With HSE06 on r²SCAN+rVV10 geometries, we obtain for zinc blende ZnO with Li on 4.17% of the cation sites and Ga on 4.17% of the cation sites (stress-free, one quasi-random Zn44Li2Ga2O48 cell) (remark: not checked against measurements) a ΔE_VBM with respect to the wurtzite phase (aligned at anion sites) of 0.09 eV and a shift of the conduction band minimum from its wurtzite-phase value, referenced to the anions of -0.15 eV. Calculations on the reaction Ru(EtCp)2 → C14H17Ru* + H* (by C-H scission, and then H2O leaves to the gas; Ru(EtCp)2 = bis(ethylcyclopentadienyl)ruthenium) at a full inhibitor layer of (dimethylamino)trimethylsilane (bound by SiMe3(NMe2) + H* → SiC3H9* + C2H7N; 2.8 per nm²) on Cu₂O(100) with bridging OH at an areal density of 5.6/nm², standing in for copper's native oxide (10 Pa gas pressure, 1.43 nm² cell) with transition-state theory on r²SCAN+rVV10 (remark: not checked against measurements; a surface atom is drawn up, over an unknown barrier; with estimated vibrations) yield an E_a for desorption of the gaseous product (Arrhenius, 250 °C) of 1.34 eV, a log10 A (s⁻¹) for desorption of the gaseous product at 250 °C of 16.5 and a log10 of the desorption rate constant of the gaseous product in s⁻¹ at 250 °C of 3.6. With HSE06 + Boltzmann transport with a constant mean free path, we obtain for K₄Au₇Ge₂ (R3̄m, No. 166) (r2SCAN-optimized geometry) (remark: the same calculation in r2SCAN missed its lab check) an ordinary R_H (B ∥ a, B → 0, 295 K) of -4.00 ×10⁻¹⁰ m³/C, a R_H (ordinary, B → 0, B ∥ c, T = 295 K, negative if electron-like) of -30.0 ×10⁻¹⁰ m³/C and an orientation-averaged normal Hall coefficient at 295 K (low field, negative for n-type conduction) of -12.7 ×10⁻¹⁰ m³/C. With DD-PBE0 on HSE06 geometries, we obtain for Nᵢ in InGaZnO₄ (P2/m, No. 10) (Ga and Zn ordered in rows, charge +2, spin 1/2, about Cs symmetry, nucleus: In with 6 O at 2.09 to 2.43 Å and 1 N at 2.20 Å, 2.2 Å from the atom with the most spin) a quadrupolar coupling constant C_Q of ¹¹⁵In of -152 MHz and a site spin magnetisation (Voronoi-cell integration) of -0.003 electrons. Calculations on Sb_P point defect in unsupported 1L black phosphorus with HSE06 (remark: such sites, shapes and spins missed their lab check) yield a total magnetic moment (spin only) in charge state 0 of 0.0 μ_B, a distance from Sb to the nearest P atom, charge state q = 0 of 2.52 angstrom and a Bader charge of the Sb atom in charge state 0 of 0.70 e. Calculations on the gas-phase dissociative electron attachment e⁻ + Ti(tBu)Cl3 → TiCl3 + tBu⁻ with PBE0-D3(BJ)//ωB97X-D3(BJ) (remark: not checked against measurements) yield a thermochemical threshold at 0 K of 2.11 eV. Calculations on polar orthorhombic (Pca21) Hf₀.₅Zr₀.₅O₂ with V on 6.25% of the cation sites and N on 3.12% of the anion sites (fully relaxed, single Hf₁₅Zr₁₅V₂O₆₂N₂ SQS) with r²SCAN+rVV10 yield a direction-averaged clamped-strain static permittivity of 24.8, a static dielectric constant for E ∥ a (long axis), clamped cell of 21.3, a static dielectric tensor component ε_22 at constant strain of 26.2 and a polar-axis (c) static dielectric constant, strain-clamped of 26.8. Calculations on the aqueous cleavage of the Sn-O bond of Sn(CH3)(OH)2-OSn(OH)2CH3 (a cluster model of a tin-oxo resist) by oxalic acid (3 additional explicit H₂O, etchant at 1 mol L⁻¹, path starting with binding of the new group at the metal center) with ωB97M-V/SMD//B3LYP-D4 (remark: this method missed its lab check; includes the metal's uptake of water; the metal may hold too few waters; forms with a further bridge, which can be much lower, were left out) yield a relative electronic energy of the pre-reactive complex (separated reactants set to zero) of -91.7 kJ/mol, a first-intermediate electronic energy (after the metal binds a new group other than water, before bond cleavage) referenced to the reactants at infinite separation of -106.5 kJ/mol, an electronic energy change from the separated reactants to the second transition state, in which a new Sn–O bond is formed of -87.3 kJ/mol, a ΔE_el of INT2 vs. separated reactants (scissile bond intact, new non-aqua ligand on the metal) of -141.2 kJ/mol, a relative electronic energy of TS3 (transfer of 2 H, separated reactants = 0) of -108.3 kJ/mol and an electronic energy of the third intermediate relative to the separated reactants (with the bond whole and a new group other than water on the metal) of -143.3 kJ/mol.